formula, space group, method, formation energy from the elements [eV/atom]
SbMnO3, "I4mm, No. 107", rev-vdW-DF2, -1.5